First-principles data

| Crystal | Space group | Case | Theory | Remark | Result |
|---|---|---|---|---|---|
| theta-aluminum oxide | - | fluorine-for-oxygen substitution, O site surrounded by 3 Al atoms averaging 1.79 Å away, m_tot(q = 0) = 1 μB, m_tot(q = -1) = 0 μB, q = -1 not in its ground-state configuration | r²SCAN | one charge is never the lowest (negative U); such values missed their lab check | relaxation energy (charge 0, from the geometry of charge -1) 1.88 eV; Huang Rhys factor (charge 0, from the geometry of charge -1) 43; effective phonon energy (charge 0, along the 0/-1 configuration coordinate) 39 meV; relaxation energy (charge -1, from the geometry of charge 0) 1.36 eV; Huang Rhys factor (charge -1, from the geometry of charge 0) 28; effective phonon energy (charge -1, along the 0/-1 configuration coordinate) 40 meV |
| carbon | Fd-3m | complex formed by nitrogen at a substitutional site and a hydrogen interstitial defect, overall spin moment 1 μB when the defect charge is +1, 0 μB when it is 0 | r²SCAN | such values missed their lab check | relaxation energy (charge +1, from the geometry of charge 0) 0.42 eV; Huang Rhys factor (charge +1, from the geometry of charge 0) 3.5; effective phonon energy (charge +1, along the +1/0 configuration coordinate) 121 meV; relaxation energy (charge 0, from the geometry of charge +1) 0.61 eV; Huang Rhys factor (charge 0, from the geometry of charge +1) 4.6; effective phonon energy (charge 0, along the +1/0 configuration coordinate) 133 meV |
| sphalerite (zinc sulphide) | - | zinc vacancy, overall spin moment 0 μB when the defect charge is 0, 1 μB when it is -1 | HISS | one charge is never the lowest (negative U); from an extrapolated curve; such values missed their lab check | relaxation energy (charge 0, from the geometry of charge -1) 2.01 eV |
| diamond cubic silicon | Fd-3m | complex formed by germanium at a substitutional site and platinum at a substitutional site, overall spin moment 1 μB when the defect charge is +1, 0 μB when it is 0 | HSE06 | the spin is unsure; the pair isn't bound at some charges; such values missed their lab check | relaxation energy (charge +1, from the geometry of charge 0) 0.15 eV; Huang Rhys factor (charge +1, from the geometry of charge 0) 15; effective phonon energy (charge +1, along the +1/0 configuration coordinate) 10 meV; relaxation energy (charge 0, from the geometry of charge +1) 0.18 eV; Huang Rhys factor (charge 0, from the geometry of charge +1) 12; effective phonon energy (charge 0, along the +1/0 configuration coordinate) 16 meV |
| baddeleyite (zirconium dioxide) | - | chlorine-for-oxygen substitution, O site surrounded by 3 Zr atoms averaging 2.09 Å away, m_tot(q = +3) = 0 μB, m_tot(q = +2) = 1 μB, q = +2 not in its ground-state configuration | HISS | it has rearranged away from the named sites; the same atoms are lower as another defect; one charge is never the lowest (negative U); such values missed their lab check | relaxation energy (charge +2, from the geometry of charge +3) 3.87 eV |
| HfZrO4 | Pc | Ta on Hf's site next to interstitial H, net spin 0 μB at charge +2 and 1 μB at charge +1 | HSE06 | one charge is never the lowest (negative U); the pair isn't bound at some charges; such values missed their lab check | relaxation energy (charge +2, from the geometry of charge +1) 0.94 eV; Huang Rhys factor (charge +2, from the geometry of charge +1) 18; effective phonon energy (charge +2, along the +2/+1 configuration coordinate) 47 meV; relaxation energy (charge +1, from the geometry of charge +2) 0.86 eV; Huang Rhys factor (charge +1, from the geometry of charge +2) 16; effective phonon energy (charge +1, along the +2/+1 configuration coordinate) 44 meV |
| rutile tin dioxide | P4_2/mnm | copper-for-tin substitution, overall spin moment 2 μB when the defect charge is -1, 1 μB when it is -2 | HISS | such values missed their lab check | relaxation energy (charge -1, from the geometry of charge -2) 0.92 eV; Huang Rhys factor (charge -1, from the geometry of charge -2) 16; effective phonon energy (charge -1, along the -1/-2 configuration coordinate) 54 meV; relaxation energy (charge -2, from the geometry of charge -1) 0.98 eV; Huang Rhys factor (charge -2, from the geometry of charge -1) 17; effective phonon energy (charge -2, along the -1/-2 configuration coordinate) 51 meV |
| sinoite (disilicon dinitride oxide) | - | nickel-for-silicon substitution, overall spin moment 5 μB when the defect charge is +1, 4 μB when it is 0 | r²SCAN | the spin is unsure; one charge would lose its carrier to a band; from an extrapolated curve; such values missed their lab check | relaxation energy (charge +1, from the geometry of charge 0) 0.45 eV; Huang Rhys factor (charge +1, from the geometry of charge 0) 6.9 |
| hexagonal gallium nitride | - | complex formed by a germanium-for-gallium substitution and a native nitrogen interstitial, overall spin moment 2 μB when the defect charge is +2, 1 μB when it is +1 | HISS | the pair isn't bound at some charges; such values missed their lab check | relaxation energy (charge +2, from the geometry of charge +1) 0.89 eV; Huang Rhys factor (charge +2, from the geometry of charge +1) 17; effective phonon energy (charge +2, along the +2/+1 configuration coordinate) 50 meV; relaxation energy (charge +1, from the geometry of charge +2) 0.95 eV; Huang Rhys factor (charge +1, from the geometry of charge +2) 17; effective phonon energy (charge +1, along the +2/+1 configuration coordinate) 53 meV |
| wurtzite aluminum nitride | P6_3mc | complex formed by a magnesium-for-aluminum substitution and an aluminum vacancy, net spin moment: 2 μB for charge +2, 1 μB for charge +1, metastable defect configuration for charge +1 | HISS | the same atoms are lower as another defect; one charge is never the lowest (negative U); from an extrapolated curve; such values missed their lab check | relaxation energy (charge +2, from the geometry of charge +1) 0.88 eV; Huang Rhys factor (charge +2, from the geometry of charge +1) 12 |
| sphalerite zinc selenide | - | gold-for-zinc substitution, overall spin moment 1 μB when the defect charge is 0, 0 μB when it is -1 | DD-r2SCAN | such values missed their lab check | relaxation energy (charge 0, from the geometry of charge -1) 0.21 eV; Huang Rhys factor (charge 0, from the geometry of charge -1) 17; effective phonon energy (charge 0, along the 0/-1 configuration coordinate) 10 meV; relaxation energy (charge -1, from the geometry of charge 0) 0.24 eV; Huang Rhys factor (charge -1, from the geometry of charge 0) 18; effective phonon energy (charge -1, along the 0/-1 configuration coordinate) 11 meV |
| 4H-silicon carbide | - | complex formed by a phosphorus-for-carbon substitution and a titanium-for-silicon substitution, on the quasi-cubic site of C and the quasi-cubic site of Si, net spin 0 μB at charge +1 and 1 μB at charge 0 | HSE06 | such values missed their lab check | relaxation energy (charge +1, from the geometry of charge 0) 0.38 eV; Huang Rhys factor (charge +1, from the geometry of charge 0) 5.7; effective phonon energy (charge +1, along the +1/0 configuration coordinate) 59 meV; relaxation energy (charge 0, from the geometry of charge +1) 0.38 eV; Huang Rhys factor (charge 0, from the geometry of charge +1) 5.8; effective phonon energy (charge 0, along the +1/0 configuration coordinate) 58 meV |
| HfSiO4 | I41/amd | Cu on Hf's site, net spin 3 μB at charge 0 and 2 μB at charge -1 | HISS | the same atoms are lower as another defect; the spin is unsure; a lower electronic state was found; such values missed their lab check | relaxation energy (charge 0, from the geometry of charge -1) 1.20 eV; Huang Rhys factor (charge 0, from the geometry of charge -1) 30; effective phonon energy (charge 0, along the 0/-1 configuration coordinate) 33 meV; relaxation energy (charge -1, from the geometry of charge 0) 1.51 eV; Huang Rhys factor (charge -1, from the geometry of charge 0) 34; effective phonon energy (charge -1, along the 0/-1 configuration coordinate) 39 meV |
| cubic yttria | - | nickel-for-yttrium substitution, Y site surrounded by 6 O atoms averaging 2.28 Å away, m_tot(q = -2) = 1 μB, m_tot(q = -3) = 0 μB, q = -3 not in its ground-state configuration | DD-r2SCAN | it has rearranged away from the named sites; from an extrapolated curve; such values missed their lab check | relaxation energy (charge -3, from the geometry of charge -2) 1.30 eV; Huang Rhys factor (charge -3, from the geometry of charge -2) 49 |
| m-hafnia | - | complex formed by a magnesium-for-hafnium substitution and an oxygen vacancy, O site, CN = 3 (Hf), d_avg = 2.08 Å, M = 0 μB (q = +2), 1 μB (q = +1) | HSE06 | one charge is never the lowest (negative U); such values missed their lab check | relaxation energy (charge +1, from the geometry of charge +2) 3.98 eV |
| beta-gallium(III) oxide | C2/m | complex formed by a hafnium-for-gallium substitution and a gallium vacancy, Ga sites: CN = 4 to O, d_avg = 1.84 Å, and CN = 4 to O, d_avg = 1.84 Å, M = 2 μB (q = 0), 1 μB (q = -1) | DD-r2SCAN | it has rearranged away from the named sites; one charge is never the lowest (negative U); such values missed their lab check | relaxation energy (charge 0, from the geometry of charge -1) 1.38 eV; Huang Rhys factor (charge 0, from the geometry of charge -1) 35; effective phonon energy (charge 0, along the 0/-1 configuration coordinate) 34 meV; relaxation energy (charge -1, from the geometry of charge 0) 1.39 eV; Huang Rhys factor (charge -1, from the geometry of charge 0) 33; effective phonon energy (charge -1, along the 0/-1 configuration coordinate) 37 meV |
| cubic gallium arsenide | - | complex formed by a selenium-for-arsenic substitution and a hydrogen interstitial defect, net spin moment: 0 μB for charge +2, 1 μB for charge +1, metastable defect configuration for charge +1 | r²SCAN | one charge is never the lowest (negative U); the pair isn't bound at some charges; such values missed their lab check | relaxation energy (charge +2, from the geometry of charge +1) 0.33 eV; Huang Rhys factor (charge +2, from the geometry of charge +1) 17; effective phonon energy (charge +2, along the +2/+1 configuration coordinate) 19 meV; effective phonon energy (charge +1, along the +2/+1 configuration coordinate) 16 meV; emission width at 0 K (hole capture at charge +1) 0.18 eV |
| rocksalt magnesium oxide | - | platinum-for-magnesium substitution, overall spin moment 0 μB when the defect charge is +2, 1 μB when it is +1 | DD-r2SCAN | such values missed their lab check | relaxation energy (charge +2, from the geometry of charge +1) 1.85 eV; Huang Rhys factor (charge +2, from the geometry of charge +1) 25; effective phonon energy (charge +2, along the +2/+1 configuration coordinate) 72 meV; relaxation energy (charge +1, from the geometry of charge +2) 1.94 eV; Huang Rhys factor (charge +1, from the geometry of charge +2) 28; effective phonon energy (charge +1, along the +2/+1 configuration coordinate) 66 meV |
| zinc-blende GaP | F-43m | interstitial P, net spin 1 μB at charge 0 and 0 μB at charge -1 | HISS | such values missed their lab check | relaxation energy (charge 0, from the geometry of charge -1) 0.36 eV; Huang Rhys factor (charge 0, from the geometry of charge -1) 26; effective phonon energy (charge 0, along the 0/-1 configuration coordinate) 13 meV; relaxation energy (charge -1, from the geometry of charge 0) 0.36 eV; Huang Rhys factor (charge -1, from the geometry of charge 0) 19; effective phonon energy (charge -1, along the 0/-1 configuration coordinate) 18 meV |
| tetragonal germania | - | molybdenum-for-germanium substitution, overall spin moment 2 μB when the defect charge is 0, 3 μB when it is -1 | r²SCAN | one charge would lose its carrier to a band; from an extrapolated curve; such values missed their lab check | relaxation energy (charge -1, from the geometry of charge 0) 0.64 eV; Huang Rhys factor (charge -1, from the geometry of charge 0) 7.7 |
| α-germanium | - | complex formed by carbon at a substitutional site and carbon at a substitutional site, net spin moment: 0 μB for charge -2, 1 μB for charge -3, metastable defect configuration for charge -2 | DD-r2SCAN | a lower electronic state was found; the pair isn't bound at some charges; such values missed their lab check | relaxation energy (charge -2, from the geometry of charge -3) 0.11 eV; Huang Rhys factor (charge -2, from the geometry of charge -3) 6.5; effective phonon energy (charge -2, along the -2/-3 configuration coordinate) 16 meV; relaxation energy (charge -3, from the geometry of charge -2) 0.13 eV; Huang Rhys factor (charge -3, from the geometry of charge -2) 7.3; effective phonon energy (charge -3, along the -2/-3 configuration coordinate) 18 meV |
| zincblende cadmium telluride | - | palladium-for-cadmium substitution, overall spin moment 3 μB when the defect charge is +1, 2 μB when it is 0 | HSE06 | such values missed their lab check | relaxation energy (charge +1, from the geometry of charge 0) 0.18 eV; Huang Rhys factor (charge +1, from the geometry of charge 0) 22; effective phonon energy (charge +1, along the +1/0 configuration coordinate) 7 meV; relaxation energy (charge 0, from the geometry of charge +1) 0.21 eV; Huang Rhys factor (charge 0, from the geometry of charge +1) 24; effective phonon energy (charge 0, along the +1/0 configuration coordinate) 8 meV |
| bixbyite indium(III) oxide | Ia-3 | rhenium-for-indium substitution, In site, CN = 6 (O), d_avg = 2.19 Å, M = 1 μB (q = +3), 2 μB (q = +2) | DD-r2SCAN | such values missed their lab check | relaxation energy (charge +3, from the geometry of charge +2) 1.04 eV; Huang Rhys factor (charge +3, from the geometry of charge +2) 24; effective phonon energy (charge +3, along the +3/+2 configuration coordinate) 40 meV; relaxation energy (charge +2, from the geometry of charge +3) 1.10 eV; Huang Rhys factor (charge +2, from the geometry of charge +3) 26; effective phonon energy (charge +2, along the +3/+2 configuration coordinate) 38 meV |
| β-silicon nitride | - | complex formed by an aluminum-for-silicon substitution and a carbon-for-silicon substitution, net spin moment: 1 μB for charge 0, 0 μB for charge -1, metastable defect configuration for charge -1 | DD-r2SCAN | such values missed their lab check | relaxation energy (charge 0, from the geometry of charge -1) 0.95 eV; Huang Rhys factor (charge 0, from the geometry of charge -1) 13; effective phonon energy (charge 0, along the 0/-1 configuration coordinate) 64 meV; relaxation energy (charge -1, from the geometry of charge 0) 1.02 eV; Huang Rhys factor (charge -1, from the geometry of charge 0) 13; effective phonon energy (charge -1, along the 0/-1 configuration coordinate) 70 meV |
| rhombohedral LaAlO3 | R-3c | Cu on Al's site, net spin 2 μB at charge 0 and 1 μB at charge -1 | HISS | such values missed their lab check | relaxation energy (charge 0, from the geometry of charge -1) 1.12 eV; Huang Rhys factor (charge 0, from the geometry of charge -1) 24; effective phonon energy (charge 0, along the 0/-1 configuration coordinate) 40 meV; relaxation energy (charge -1, from the geometry of charge 0) 1.20 eV; Huang Rhys factor (charge -1, from the geometry of charge 0) 25; effective phonon energy (charge -1, along the 0/-1 configuration coordinate) 41 meV |
| sphalerite zinc telluride | - | chlorine-for-tellurium substitution, overall spin moment 1 μB when the defect charge is 0, 0 μB when it is -1 | r²SCAN | one charge is never the lowest (negative U); such values missed their lab check | relaxation energy (charge 0, from the geometry of charge -1) 0.50 eV |
| wurtzite zinc oxide | P6_3mc | complex formed by a tin-for-zinc substitution and a hydrogen interstitial defect, net spin moment: 0 μB for charge +3, 1 μB for charge +2, metastable defect configuration for charge +3 | r²SCAN | one charge is never the lowest (negative U); the pair isn't bound at some charges; such values missed their lab check | relaxation energy (charge +3, from the geometry of charge +2) 1.68 eV |
| ZrSiO4 | I41/amd | vacancy of Zr, net spin 1 μB at charge +1 and 0 μB at charge 0 | HSE06 | such values missed their lab check | relaxation energy (charge +1, from the geometry of charge 0) 1.14 eV; Huang Rhys factor (charge +1, from the geometry of charge 0) 23; effective phonon energy (charge +1, along the +1/0 configuration coordinate) 43 meV; relaxation energy (charge 0, from the geometry of charge +1) 1.52 eV; Huang Rhys factor (charge 0, from the geometry of charge +1) 27; effective phonon energy (charge 0, along the +1/0 configuration coordinate) 52 meV |
| IGZO | P2/m | complex formed by a tungsten-for-indium substitution and a gallium vacancy, cation-ordered structure, In site coordinated by 6 O, average distance 2.19 Å, total magnetic moment 0 μB for q = 0 and 1 μB for q = -1, metastable configuration for q = 0 | r²SCAN | the same atoms are lower as another defect; one charge would lose its carrier to a band; such values missed their lab check | relaxation energy (charge 0, from the geometry of charge -1) 0.97 eV; Huang Rhys factor (charge 0, from the geometry of charge -1) 40; effective phonon energy (charge 0, along the 0/-1 configuration coordinate) 20 meV; effective phonon energy (charge -1, along the 0/-1 configuration coordinate) 19 meV; emission width at 0 K (hole capture at charge -1) 0.39 eV |
| alpha-tin monoxide | - | oxygen vacancy, overall spin moment 1 μB when the defect charge is +1, 0 μB when it is 0 | HSE06 | one charge is never the lowest (negative U); from an extrapolated curve; such values missed their lab check | relaxation energy (charge +1, from the geometry of charge 0) 0.45 eV; Huang Rhys factor (charge +1, from the geometry of charge 0) 22 |
| ordered Ga0.875Al0.125As | F-43m | iridium-for-gallium substitution, alloy with ordered site occupancy, 4a crystallographic site with 4 adjacent arsenic atoms, 2.46 Å away on average | HSE06 | unreliable, as a larger cell changes the relaxation energy greatly | relaxation energy (electron capture at charge +1) 0.18 eV; mean phonon energy (electron capture at charge +1) 20 meV |